Computed values

Within r2SCAN + T-matrix and Boltzmann transport, substitutional Zr on the Ga site (Zr<sub>Ga</sub>) in α-gallium oxide (R-3c) (charge state +1, free-carrier scattering neglected, defect concentration 1 × 10²⁰ cm⁻³, directionally averaged) (remark: this method missed its lab check on dopants that give free carriers) is found to have a lattice thermal conductivity at 300 K (with only the defect's mass change) of 16.2 W/(m K).
the gas-phase ligand exchange WF6 + Si2H6 → WHF5 + SiH3SiH2F was studied in ωB97M-V//ωB97X-D3(BJ), where its Eckart tunneling factor at the highest transition state (100 °C) equals 1, its Eckart tunneling factor at the highest transition state (200 °C) equals 1, its Eckart tunneling factor at the highest transition state (300 °C) equals 1 and its Eckart tunneling factor at the highest transition state (400 °C) equals 1.
the gas-phase reaction Al(CH3CH(CH3)O)Cl2 → AlCl2 + CH3CH(CH3)O was studied in a collision-limit estimate on r2SCAN-D4//PBE0-D3(BJ) with Lindemann falloff (remark: not checked against measurements), where its log10 of an upper bound on the rate constant in s⁻¹ (300 °C, in 100 Pa of N2) equals -21.1.
gaseous Pt(CO)2(PF3) (name: dicarbonyl(trifluorophosphine)platinum) was studied in ωB97M-V//ωB97X-D3(BJ) (remark: not checked against measurements), where its vertical ionization energy equals 9.27 eV, its adiabatic ionization energy equals 8.32 eV, its vertical electron affinity equals 1.07 eV, its adiabatic electron affinity equals 1.33 eV and its anion vertical detachment energy equals 1.54 eV.
*CH<sub>3</sub>CH → *CH<sub>2</sub>CH + *H on t-WSi<sub>2</sub>(112) (tetragonal phase, Si-terminated) was studied in RPBE//rev-vdW-DF2 (remark: not checked against measurements; the surface itself rearranges), where its reaction energy (each species adsorbed separately) equals 0.01 eV.
Within PBEsol on HSE06 geometries, an O vacancy (charge 0; 4.5 Å into the amorphous Al2O3 from the interface; nearest its centre are Al at 1.7 Å, Al at 1.9 Å and Al at 2.0 Å) in a stack of Al<sub>2</sub>O<sub>3</sub>/In<sub>0.5</sub>Ga<sub>0.5</sub>As(001) with the substrate ending in a cation plane (remark: atoms' shifts narrowly missed their lab check; one small model of the interface; the alloy is an ordered stand-in) is found to have an initial-state O 1s binding-energy shift caused by the defect (one atom 2.8 Å from the defect's centre) of 0.20 eV, an initial-state O 1s binding-energy shift caused by the defect (mean over 3 atoms 2.9 Å from the defect's centre) of 0.12 eV, an initial-state O 1s binding-energy shift caused by the defect (one atom 3.0 Å from the defect's centre) of -0.01 eV, an initial-state Al 2p binding-energy shift caused by the defect (one atom 3.1 Å from the defect's centre) of -0.01 eV, an initial-state O 1s binding-energy shift caused by the defect (mean over 2 atoms 3.1 Å from the defect's centre) of 0.00 eV and an initial-state Al 2p binding-energy shift caused by the defect (one atom 3.2 Å from the defect's centre) of 0.08 eV.
Within r2SCAN+rVV10, an F atom (bonded to Ga; accepting an H bond from O; one of 3 alike) of intact adsorbed GaF3 on hydroxyl-terminated α-Al<sub>2</sub>O<sub>3</sub>(0001) at a bridging OH coverage of 15.3 nm⁻² (adsorbate coverage of 0.73 per nm²) is found to have a bond length F-Ga of 1.76 Å, a hydrogen-bond length from H to its acceptor (accepted from O) of 2.20 Å and a height above the adsorbate-free surface's top heavy atom of 2.4 Å.
Within r2SCAN+rVV10, C<sub>2</sub>H<sub>4</sub> adsorbed on bare TiSi<sub>2</sub>(001), Strukturbericht type C54 (non-dissociative adsorption, θ = 0.64 nm⁻²) (remark: the thin slab distorts; the surface is metastable, as it has a lower form) is found to have a deformation energy of the surface of 0.28 eV, a deformation energy of the adsorbate of 3.28 eV, an interaction energy of the deformed adsorbate and surface of -5.20 eV, a nonlocal dispersion term of the adsorption energy of -0.24 eV, a zero-point energy change on adsorption of 0.03 eV and a highest harmonic wavenumber of the adsorbate of 3013 cm-1.
Within rev-vdW-DF2, Ti(CH3)Cl3 adsorbed on N/Ti-terminated TiN(100) (remark: this method missed its lab check) is found to have an adsorption energy (negative if bound) of -3.45 eV and a formation energy (against Ti(s), CH4(g), HCl(g) and H2(g)) of -6.38 eV.
The reaction triazole → C2H2N3* + H* (by N-H scission; triazole = 1,2,4-triazole) on bare (111) face of copper (surface cell area 0.88 nm², p = 10 Pa) was studied in transition-state theory on optB88-vdW//r2SCAN+rVV10 (remark: r2SCAN+rVV10 missed its lab check on sticking probabilities; assumes that the H is carried off), where its log10 of the net rate per site in s⁻¹, ignoring competing reactions (150 °C) equals -1.2, its log10 of the net rate per site in s⁻¹, ignoring competing reactions (250 °C) equals -0.8, its log10 of the net rate per site in s⁻¹, ignoring competing reactions (350 °C) equals -0.5 and its log10 of the net rate per site in s⁻¹, ignoring competing reactions (450 °C) equals -0.3.
An O atom (bonded to 1 In, 1 Ga and 1 Zn; 2.70 Å from the defect) at an O vacancy holding one H (charge -1; as H on metal; the missing O was bonded to 2 In and 2 Ga; nearest metals Ga at 2.0 Å, In at 2.1 Å, In at 2.2 Å, Ga at 2.2 Å and In at 3.5 Å) in amorphous In-Ga-Zn oxide (In:Ga:Zn = 3:2:1) was studied in HSE06 on r2SCAN geometries (remark: such values missed their lab check; a learned potential made the glass; metals trap two of the electrons, and in HSE06 such forms are almost never as stable as charge +1), where its quadrupole coupling C_Q of ¹⁷O equals 4.27 MHz.
gaseous SbH2(NHMe) (name: dihydrido(methylamido)antimony) was studied in ωB97M-V//ωB97X-D3(BJ) (remark: not checked against measurements), where its vertical ionization energy equals 8.87 eV and its adiabatic ionization energy equals 8.08 eV.
Within HSE06 on r2SCAN+rVV10 geometries, layered hexagonal (held flat) AlN with Sc on 25% of the cation sites, with the dopants confined to every second basal plane (stress-free, Al36Sc12N48 cell) (remark: not checked against measurements) is found to have an energy relative to the wurtzite phase of 125.5 meV per formula unit.
the aqueous Si(OSiH<sub>3</sub>)F<sub>2</sub>-OSiH<sub>3</sub> + HF reaction (Si–O cleavage, SiO<sub>2</sub> cluster model) (1 M etchant, 6 more waters treated explicitly, associative channel) was studied in ωB97M-V/SMD//B3LYP-D4 (remark: this method missed its lab check), where its gas-phase electronic part of the Gibbs energy barrier at 25 °C equals 29.2 kJ/mol, its continuum solvation part of the Gibbs energy barrier at 25 °C equals -70.7 kJ/mol, its zero-point part of the Gibbs energy barrier at 25 °C equals 13.6 kJ/mol, its thermal enthalpy part of the Gibbs energy barrier at 25 °C equals -7.1 kJ/mol and its entropic (-TΔS) part of the Gibbs energy barrier at 25 °C equals 76.0 kJ/mol.
Within r2SCAN ΔSCF on r2SCAN+rVV10 geometries, a surface Hf atom (bonded to 5 O, and to Cl of the adsorbate; 0.8 Å below the adsorbate-free surface's top heavy atom; Hf-O 1.93 to 2.33 Å, Hf-adsorbate Cl 2.77 Å; one of 2 alike) beside reacted BCl3 (split into BCl2 (on Hf and O) and Cl (on Hf)) on clean monoclinic HfO<sub>2</sub>(001) surface (adsorbate coverage of 0.95 per nm²) (remark: its lab check passed, but had no case like this; the surface is metastable, as it has a lower form; other products may be lower; less sure for a transition metal in a compound) is found to have a core-level Hf 4f7/2 binding-energy shift (relative to the substrate's own line) of 0.28 eV, an initial-state part of the Hf 4f7/2 shift (relative to the substrate's own line) of 0.13 eV and a final-state (screening) part of the Hf 4f7/2 shift (relative to the substrate's own line) of 0.15 eV.
Within RPBE//rev-vdW-DF2, the elementary step SiHCl<sub>2</sub>* → SiHCl* + Cl* at the Ni/Si-terminated (111) surface of NiSi (remark: not checked against measurements) is found to have a reaction energy (each species adsorbed separately) of -0.53 eV.
the gas-phase reaction HfCl3(NHEt) → HfHCl3 + HN=CHMe was studied in transition-state theory on PBE0-D3(BJ) (remark: not checked against measurements; the saddle lies below the separated products), where its log10 of the high-pressure rate constant in s⁻¹ (200 °C) equals -7.0, its log10 of the high-pressure rate constant in s⁻¹ (300 °C) equals -2.8 and its log10 of the high-pressure rate constant in s⁻¹ (400 °C) equals -0.4.
A gain peak (mostly the antisymmetric Si-H stretch of SiH3 bonded to Si) in the infrared difference spectrum (after less before, reacting groups only, field normal to the surface, 20 cm-1 line width) of the step Si2H6(g) → Si2H5* + H* (at the two atoms of one dimer (bare Si and bare Ge)) on Si(001)-(2×1) surface terminated with hydrogen except at the reaction site (cell area 2.4 nm²) was studied in r2SCAN+rVV10 (remark: not checked against measurements; this method's intensities are noisy on Si and Ge, and weak ones by twofold or more; the product may have lower forms), where its infrared intensity gained (per cell, as that of one line of the same height) equals 61 km/mol.
Within RPBE on rescaled r2SCAN geometries, an unsupported (110) film with a thickness of 2.26 nm, made of tetragonal CuAl<sub>2</sub> (copper dialuminide) (I4/mcm) (21-layer slab, Al-terminated on both sides, outermost Al–Al interlayer spacing 1.35 Å before relaxation) (remark: not checked against measurements) is found to have an excess energy over the bulk crystal (0 K, surplus atoms referred to Al metal) of 0.080 eV/atom and an excess energy per nominal surface area (0 K, surplus atoms referred to Al metal) of 0.97 J/m².
polar orthorhombic (Pca21) HfO2 with Sc on 12.5% of the cation sites and Ta on 12.5% of the cation sites (stress-free, one quasi-random Hf24Sc4Ta4O64 cell) was studied in GGA-PBEsol (remark: not checked against measurements), where its lattice constant a equals 5.211 Å, its lattice constant b equals 4.993 Å and its lattice constant c equals 5.024 Å.
An In atom (bonded to 5 O; 3.93 Å from the defect) at an O vacancy (charge +2; the missing O was bonded to 3 In; nearest metals In at 2.2 Å, In at 2.2 Å, In at 2.7 Å, In at 3.4 Å and In at 3.6 Å) in amorphous mixed oxide of indium, gallium and zinc in the atomic proportions 3:1:1 was studied in LAK on r2SCAN geometries (remark: such values missed their lab check, which had only other elements; a learned potential made the glass; includes a lasting rearrangement of the glass), where its quadrupole coupling C_Q of ¹¹⁵In equals 279 MHz.
Within RPBE//rev-vdW-DF2, Ru(C2H5)Cp(CO)2 adsorbed on Ru(0001) precovered with 7.5 NH per nm² (surface cell area 1.59 nm²) (remark: the same calculation in rev-vdW-DF2 missed its lab check on clean surfaces) is found to have an adsorption energy (negative if bound) of 1.15 eV and a change in adsorption energy from the clean surface (positive if weaker) of 1.49 eV.
Within r2SCAN+rVV10//rev-vdW-DF2, the elementary step CH<sub>2</sub>CCCHCHCHCO* + * → CH<sub>2</sub>CCCHCHCHC* + O* on Rh(211) (remark: the same calculation in rev-vdW-DF2 missed its lab check; the slab's lower magnetic state isn't used) is found to have an activation barrier from the adsorbed reactant of 0.83 eV.
Within transition-state theory on rev-vdW-DF2//r2SCAN+rVV10, (2,4-dimethylpentadienyl)(ethylcyclopentadienyl)ruthenium adsorbed on a full inhibitor layer of trimethoxy(propyl)silane (bound by Si(nPr)(OMe)3 + H* → SiC5H13O2* + CH4O; 2.8 per nm²) on a-SiO<sub>2</sub> with an OH site density of 4.1 sites/nm² (surface cell area 1.45 nm², p = 10 Pa) (remark: not checked against measurements; one patch of a glass that a learned potential made; the slab has a lower form; with estimated vibrations) is found to have a log10 of the equilibrium fractional coverage by the intact molecule, ignoring reactions (250 °C) of -10.1.